* Tl3Ga3SeS2Te3 (P1), 3 GPa: PET-OMAD-S+D3(BJ) (machine-learned potential) (remark: without LO-TO splitting) top zone-centre optical mode 323 1/cm
* Mn2RuC6N6 (P-31m): r²SCAN (remark: not the ground state; without LO-TO splitting) top zone-centre optical mode 2146 1/cm
* Rb2PbCd2Te4 (C2/m): HLE17 orientationally averaged effective hole mass (harmonic average) 0.882 m0
* HfSiC2 (P63mc): PBEsol formation enthalpy 0.0 eV atom⁻¹